| compound | case | functional | remark | mean nearest-neighbor distance of Nb [Å] | displacement of Nb from the lattice site [Å] | mean nearest-neighbor distance of the replaced atom in the undoped host [Å] |
|---|---|---|---|---|---|---|
| cubic SrTiO3 (Pm-3m) with Nb on 12.5% of the Ti sites (2.1×10²¹ cm⁻³) | periodic array of neutral dopants, at the undoped r2SCAN lattice, site symmetry m-3m | DFT (r2SCAN) | not checked against measurements; forms that distort the whole host were lower | 1.962 | 0.00 | 1.953 |